Cs$_{2}$PoCl$_{2}$Br$_{4}$ (I4/mmm), Sb substitutional on Po (Sb$_\text{Po}$), 1 in 4 / HSE06 / a 7.873 angstrom / lattice parameter c 11.17 angstrom / average nearest-neighbor distance at the 6-coordinate dopant site 2.629 angstrom / per-atom volume change ΔV/V$_{0}$ -0.827 %
CmPd$_{3}$ (Pm$\bar{3}$m), (1 1 1) surface, 9.4 Å film / PBEsol (remark: not the ground state) / DOS near E$_{F}$ (about ±0.2 eV) 0.393 states/eV per atom / spin polarization near the Fermi level 17.04 % / maximum local spin moment 6.638 μ_B
IrIn2BiO8 (Cmmm), neutral O interstitial, 24-atom cell / r²SCANh (remark: not the ground state) / calculated highest occupied to lowest unoccupied eigenvalue gap 1.200 eV / total spin magnetic moment of the cell 4 μ_B / maximum local spin moment 0.989 μ_B
Ni$_{3}$GeS$_{2}$Se$_{2}$ (C2), Au substitutional on Ni (Au$_\text{Ni}$) (site 2 of 2), 1 in 12 / r2SCAN / DOS near E$_{F}$ (about ±0.4 eV) 0.755 states/eV per atom
Sr$_{3}$IrO$_{6}$ (C2/m) / LDA / calculated band gap 0.00 eV
BaCu$_{2}$InS$_{4}$ (I$\bar{4}$2m) / r2SCAN / a 6.541 angstrom / lattice parameter c 8.337 angstrom
WRh2 (P21/m) / r²SCAN+SOC / DOS near E$_{F}$ (about ±0.4 eV) 0.683 states/eV per atom
SrBiO$_{2}$Br (P2$_{1}$/m), (1 1 0) surface, 10.8 Å film / r2SCAN / ionization energy 6.19 eV